Computed values

* Zn4MnS5 (space group Cm): DFT (r2SCAN) ratio of bulk modulus to shear modulus 2.41, longitudinal wave speed c$_L$ 5.41 km s⁻¹, transverse speed of sound 2.79 km s⁻¹, Debye sound velocity v$_D$ 3.13 km s⁻¹, characteristic Debye temperature Θ 343 K, minimum phonon thermal conductivity 0.83 W/(m·K)
* Cr3S4-type FeTi$_2$S$_4$: DFT (r2SCAN) ratio of bulk modulus to shear modulus 1.43, longitudinal wave speed c$_L$ 5.95 km s⁻¹, transverse speed of sound 3.58 km s⁻¹, Debye sound velocity v$_D$ 3.96 km s⁻¹, characteristic Debye temperature Θ 459 K, minimum phonon thermal conductivity 1.1 W/(m·K)
* intermetallic ScRuGa$_2$ (space group P2$_1$/m): DFT (r2SCAN) (remark: metallic, and in good metals electrons carry most of the heat) ratio of bulk modulus to shear modulus 2.36, longitudinal wave speed c$_L$ 5.23 km s⁻¹, transverse speed of sound 2.72 km s⁻¹, Debye sound velocity v$_D$ 3.05 km s⁻¹, characteristic Debye temperature Θ 357 K, minimum phonon thermal conductivity 0.92 W/(m·K)
* zirconium selenide (Zr$_2$Se) (space group P6$_3$/mmc): DFT (r2SCAN) (remark: metallic, and in good metals electrons carry most of the heat) ratio of bulk modulus to shear modulus 2.00, longitudinal wave speed c$_L$ 5.32 km s⁻¹, transverse speed of sound 2.92 km s⁻¹, Debye sound velocity v$_D$ 3.25 km s⁻¹, characteristic Debye temperature Θ 346 K, minimum phonon thermal conductivity 0.79 W/(m·K)
* Sc3NiAl2C (space group Fd-3m): DFT (r2SCAN) (remark: metallic, and in good metals electrons carry most of the heat) ratio of bulk modulus to shear modulus 1.39, longitudinal wave speed c$_L$ 7.81 km s⁻¹, transverse speed of sound 4.73 km s⁻¹, Debye sound velocity v$_D$ 5.23 km s⁻¹, characteristic Debye temperature Θ 621 K, minimum phonon thermal conductivity 1.5 W/(m·K)
* intermetallic HfNiRhCu (space group Pmmm): DFT (r2SCAN) (remark: metallic, and in good metals electrons carry most of the heat) ratio of bulk modulus to shear modulus 2.29, longitudinal wave speed c$_L$ 5.05 km s⁻¹, transverse speed of sound 2.65 km s⁻¹, Debye sound velocity v$_D$ 2.97 km s⁻¹, characteristic Debye temperature Θ 368 K, minimum phonon thermal conductivity 1.0 W/(m·K)
* Mn2RuIr9 (space group P4/mmm): DFT (r2SCAN) (remark: metallic, and in good metals electrons carry most of the heat) ratio of bulk modulus to shear modulus 1.58, longitudinal wave speed c$_L$ 5.46 km s⁻¹, transverse speed of sound 3.20 km s⁻¹, Debye sound velocity v$_D$ 3.55 km s⁻¹, characteristic Debye temperature Θ 439 K, minimum phonon thermal conductivity 1.1 W/(m·K)
* C$_{14}$H$_{18}$Cu$_2$N$_2$O$_{14}$ (space group P$\bar{1}$): r2SCAN+rVV10 ratio of bulk modulus to shear modulus 2.01, longitudinal wave speed c$_L$ 4.78 km s⁻¹, transverse speed of sound 2.61 km s⁻¹, Debye sound velocity v$_D$ 2.91 km s⁻¹, characteristic Debye temperature Θ 415 K, minimum phonon thermal conductivity 1.3 W/(m·K)
* yttrium nickel gallium silicide (Y$_2$Ni$_4$GaSi$_3$) (space group P$\bar{4}$m2): DFT (r2SCAN) (remark: metallic, and in good metals electrons carry most of the heat) ratio of bulk modulus to shear modulus 2.11, longitudinal wave speed c$_L$ 6.12 km s⁻¹, transverse speed of sound 3.30 km s⁻¹, Debye sound velocity v$_D$ 3.68 km s⁻¹, characteristic Debye temperature Θ 445 K, minimum phonon thermal conductivity 1.2 W/(m·K)
* half-Heusler ErAuPb: DFT (r2SCAN) (remark: metallic, and in good metals electrons carry most of the heat) ratio of bulk modulus to shear modulus 2.08, longitudinal wave speed c$_L$ 3.33 km s⁻¹, transverse speed of sound 1.81 km s⁻¹, Debye sound velocity v$_D$ 2.02 km s⁻¹, characteristic Debye temperature Θ 204 K, minimum phonon thermal conductivity 0.45 W/(m·K)
* Tl$_2$Cd$_2$TeO$_6$ (space group C2/m): DFT (r2SCAN) ratio of bulk modulus to shear modulus 2.97, longitudinal wave speed c$_L$ 3.75 km s⁻¹, transverse speed of sound 1.81 km s⁻¹, Debye sound velocity v$_D$ 2.03 km s⁻¹, characteristic Debye temperature Θ 237 K, minimum phonon thermal conductivity 0.63 W/(m·K)
* intermetallic Pd$_2$PtZn$_5$ (space group I4/mmm): DFT (r2SCAN) (remark: metallic, and in good metals electrons carry most of the heat) ratio of bulk modulus to shear modulus 3.13, longitudinal wave speed c$_L$ 4.46 km s⁻¹, transverse speed of sound 2.11 km s⁻¹, Debye sound velocity v$_D$ 2.37 km s⁻¹, characteristic Debye temperature Θ 293 K, minimum phonon thermal conductivity 0.83 W/(m·K)